formula & system & functional & remark & result \\
\hline
fluorinated monoclinic HfO$_2$($\bar{1}$11) surface at a F coverage of 18.3 nm⁻² & top Hf atom (originally bonded to 6 F; already out on the surface, 6.3 Å from its lattice site) carrying 1 Cl (the surface has 1 F fewer), surface: rebuilt, cell area: 1.31 nm² & r2SCAN+rVV10 & the surface has many rebuilt forms, and lower ones may exist; the surface is metastable, as it has a lower form & Bader partial charge on the hafnium atom 2.77 e; outward displacement Δz of the hafnium atom 0.00 Å; length of the shortest bond between Hf and a surface atom 2.18 Å; number of bonds anchoring the hafnium atom to the surface that remain 3 \\
HfF4(100) with one added HfF4 unit & added Hf atom (originally bonded to 6 F) carrying 2 Me2amd (the surface has 2 F fewer; Me2amd = N,N'-dimethylacetamidinate), 1.52 nm² cell & r2SCAN+rVV10 & - & Bader partial charge on the hafnium atom 2.73 e; total net charge on the ligands (Bader) -1.01 e; outward displacement Δz of the hafnium atom 0.35 Å; length of the shortest bond between Hf and a surface atom 2.09 Å; number of bonds anchoring the hafnium atom to the surface that remain 3 \\